Calculated properties

When orthorhombic VW3CN3 [Amm2, orthorhombic] is calculated with LDA, the calculated Eg is 0.00 eV.

When MgCdHg2Te4 [Cm] is calculated with HSE06, the calculated Eg is 0.80 eV.

We ran HISS+SOC on trigonal Mg3Cu2ZnSi2 [P3m1, trigonal] (cell parameters taken from Mg3Ir2ZnSi2) and found that its calculated Eg is 0.00 eV.

We ran LDA on MAX-phase V2GeC and found that its calculated Eg is 0.00 eV. In the lab, V2GeC (P63/mmc) shows a band gap of 0 eV (MAX phase, a metal, no gap).

When cubic MgZn3Se4 [P-43m, cubic] is calculated with r2SCAN-L, the calculated Eg is 1.90 eV.

We ran rSCAN on CuHg2GaSe4 [I-42m] and found that its calculated Eg is 0.00 eV.

When tetragonal GaAl2BN4 [I-4, tetragonal] (biaxially strained by -2% in the (001) plane) is calculated with HSE06, the calculated Eg is 4.46 eV.

We ran LDA on cubic MnCoTe [F-43m, cubic] (+3% [111] uniaxial strain, lateral dimensions fixed) and found that its calculated Eg is 0.00 eV.

We ran r2SCAN on orthorhombic TiRh2Zn [Pmmm, orthorhombic] and found that its calculated Eg is 0.00 eV.

When tetragonal AgGa4AlSe8 [P-42m, tetragonal] is calculated with CAM-B3LYP, the calculated Eg is 4.04 eV.

When tetragonal MnGaGe [P4/nmm, tetragonal] is calculated with HISS, the calculated Eg is 0.00 eV.

When MgTe [F-43m] is calculated with HSE06, the calculated Eg is 3.24 eV. Measurements on it find a band gap of 3.4 eV (zincblende, direct, low temperature).

We ran r2SCAN on rhombohedral SrYInSnO6 [R3, rhombohedral] and found that its calculated Eg is 2.95 eV.

We ran DD-r2SCANH+SOC on orthorhombic GaAl2As3 [C222_1, orthorhombic] (cell parameters taken from GaAl2P3) and found that its calculated Eg is 2.02 eV.

We ran r2SCAN+rVV10+SOC on wulfenite (PbMoO4) [I41/a] (at 9 GPa) and found that its calculated Eg is 2.26 eV.

We ran LDA+SOC on Mg2CdZn3Se6 [P3m1] and found that its calculated Eg is 0.90 eV.